Calculated properties

Within DFT-r2SCAN, Ti4C2Bi2O (space group P-3m1) is found to have a volume per atom of 15.6 Å³/atom.